Simulation summary

ωB97X-D3(BJ) gives the transition state of the gas-phase reaction MoO2Br2 + Si(OCH3)(OSiH3)3 → MoO2(OSi(OSiH3)3)Br + CH3Br (singlet path; second reactant: a molecular model of a methoxy group; surface modeled: silica) a length of the developing carbon–bromine bond of 2.66 Å and a Mayer bond order of the forming C-Br bond of 0.42.